Computed values

Formula & Theory & Remark & Result \\
\hline
amorphous Si27.2Ca10.9Al3.8O32.6N25.6 & r2SCAN with HSE06's shift & a learned potential made the glass & computed optical band gap (Tauc) 4.86 eV; real part of the refractive index at 633 nm 1.800 \\
amorphous silicon-arsenic-tellurium-selenium (17 at.% Si, 6 at.% As, 20 at.% Te and 57 at.% Se) & r2SCAN with HSE06's shift & a learned potential made the glass; this method failed a lab check: Tauc gap, between like materials & computed optical band gap (Tauc) 1.37 eV \\
amorphous Al-Hf-Zr-O (cation ratio Al:Hf:Zr = 42:37:21) & r2SCAN+rVV10 & a learned potential made the glass & mass density (ρ) 6.422 g/cm³; Young's modulus 145 GPa; average cation coordination number 5.78; mean bond distance 2.012 Å; formation energy per atom -3.51 eV/atom \\
amorphous Al-Hf-Si-O (cation ratio Al:Hf:Si = 41:36:23) & r2SCAN meta-GGA & a learned potential made the glass & ε(0) 10.4 \\
amorphous Al-doped SnO2 (21 cation % Al) & r2SCAN with HSE06's shift & a learned potential made the glass & computed optical band gap (Tauc) 2.49 eV; real part of the refractive index at 633 nm 1.995 \\
amorphous Hf71Al21Zr8 oxide & r2SCAN meta-GGA & a learned potential made the glass & ε(0) 18.2 \\
amorphous As30Ge20Te50 & r2SCAN with HSE06's shift & a learned potential made the glass; this method failed a lab check: Tauc gap, between like materials & computed optical band gap (Tauc) 0.689 eV \\
amorphous Ta-doped ZrO2 (11 cation % Ta) & r2SCAN with HSE06's shift & a learned potential made the glass & computed optical band gap (Tauc) 5.00 eV; real part of the refractive index at 633 nm 2.193 \\
amorphous Ge30Ga16In15Se39 & r2SCAN with HSE06's shift & a learned potential made the glass; this method failed a lab check: Tauc gap, between like materials & computed optical band gap (Tauc) 0.522 eV \\
amorphous In-Sn-Mg-O (cation ratio In:Sn:Mg = 51:35:14) & r2SCAN+rVV10 & a learned potential made the glass & mass density (ρ) 6.407 g/cm³; Young's modulus 116 GPa; average cation coordination number 5.62; mean bond distance 2.111 Å; formation energy per atom -1.90 eV/atom \\
amorphous P/Ge-doped SiO2 (13 cation % P and 7 cation % Ge) & r2SCAN meta-GGA & a learned potential made the glass & ε(0) 3.93 \\
amorphous B0.542C0.458:H (17 at.% H, mass density 1.820 g cm⁻³) & r2SCAN+rVV10 & a learned potential made the glass & Young's modulus 164 GPa; mean coordination number ⟨r⟩ 4.08; mean bond distance 1.650 Å; formation energy per atom 0.276 eV/atom; p -3.3 GPa \\
amorphous Si-Ge-B-P-O (cation ratio Si:Ge:B:P = 41:27:16:16) & r2SCAN meta-GGA & a learned potential made the glass & ε(0) 4.79 \\
amorphous Ge5S79Se16 & r2SCAN meta-GGA & a learned potential made the glass & ε(0) 5.01 \\
amorphous gallium-arsenic-selenium (24 at.% Ga, 34 at.% As and 42 at.% Se) & r2SCAN with HSE06's shift & a learned potential made the glass; this method failed a lab check: Tauc gap, between like materials & computed optical band gap (Tauc) 1.40 eV \\
amorphous Sn-Ga-Zr-O (cation ratio Sn:Ga:Zr = 73:21:6) & r2SCAN+rVV10 & a learned potential made the glass & mass density (ρ) 6.388 g/cm³; Young's modulus 137 GPa; average cation coordination number 5.74; mean bond distance 2.045 Å; formation energy per atom -1.90 eV/atom \\
amorphous (Y0.9Al0.1)2O3 & r2SCAN with HSE06's shift & a learned potential made the glass & computed optical band gap (Tauc) 5.24 eV; real part of the refractive index at 633 nm 1.952 \\
amorphous La-Si-O (cation ratio La:Si = 55:45) & r2SCAN+rVV10 & a learned potential made the glass & mass density (ρ) 4.844 g/cm³; Young's modulus 69.2 GPa; average cation coordination number 5.88; mean bond distance 2.251 Å; formation energy per atom -3.46 eV/atom \\
amorphous (Si0.83Zr0.17)O2 & r2SCAN meta-GGA & a learned potential made the glass & ε(0) 5.14 \\
amorphous Sn-Hf-In-Ga-O (cation ratio Sn:Hf:In:Ga = 29:27:24:20) & r2SCAN+rVV10 & a learned potential made the glass & mass density (ρ) 7.231 g/cm³; Young's modulus 130 GPa; average cation coordination number 5.73; mean bond distance 2.073 Å; formation energy per atom -2.37 eV/atom \\
amorphous Sr-doped SiO2 (23 cation % Sr) & r2SCAN with HSE06's shift & a learned potential made the glass & computed optical band gap (Tauc) 6.46 eV; real part of the refractive index at 633 nm 1.544 \\
amorphous Hf20.8Zr17.7O30.8N30.8 & r2SCAN with HSE06's shift & a learned potential made the glass & computed optical band gap (Tauc) 2.91 eV; real part of the refractive index at 633 nm 2.565 \\
amorphous Ge21Si6Se52Te21 & r2SCAN meta-GGA & a learned potential made the glass & ε(0) 9.23 \\
amorphous Zn50In39Sn11 oxide & r2SCAN+rVV10 & a learned potential made the glass & mass density (ρ) 6.265 g/cm³; Young's modulus 104 GPa; average cation coordination number 4.92; mean bond distance 2.071 Å; formation energy per atom -1.66 eV/atom \\
amorphous Al-Si-Ta-O (cation ratio Al:Si:Ta = 49:33:18) & a learned potential & - & mass density (ρ) 3.525 g/cm³; atomic density (N) 71.41 atoms/nm³; average cation coordination number 4.357 \\
amorphous SiC0.069N0.08 (mass density 2.336 g cm⁻³) & r2SCAN with HSE06's shift & a learned potential made the glass; this method failed a lab check: refractive index & real part of the refractive index at 633 nm 4.000 \\
amorphous Si-Sr-Al-O (cation ratio Si:Sr:Al = 52:35:13) & r2SCAN+rVV10 & a learned potential made the glass & mass density (ρ) 3.220 g/cm³; Young's modulus 62.2 GPa; average cation coordination number 4.99; mean bond distance 2.102 Å; formation energy per atom -3.17 eV/atom \\
amorphous Ta-Zr-O (cation ratio Ta:Zr = 64:36) & r2SCAN with HSE06's shift & a learned potential made the glass & computed optical band gap (Tauc) 4.74 eV; real part of the refractive index at 633 nm 2.146 \\
amorphous Ti-Ta-O (cation ratio Ti:Ta = 72:28) & r2SCAN meta-GGA & a learned potential made the glass & ε(0) 29.4 \\
amorphous Zn-Ga-W-O (cation ratio Zn:Ga:W = 61:26:13) & r2SCAN with HSE06's shift & a learned potential made the glass & real part of the refractive index at 633 nm 1.994 \\
amorphous Zr-Ta-O (cation ratio Zr:Ta = 67:33) & r2SCAN+rVV10 & a learned potential made the glass & mass density (ρ) 6.445 g/cm³; Young's modulus 126 GPa; average cation coordination number 6.29; mean bond distance 2.089 Å; formation energy per atom -3.43 eV/atom \\
amorphous antimony-sulfur (22 at.% Sb and 78 at.% S) & r2SCAN meta-GGA & a learned potential made the glass & ε(0) 12.5 \\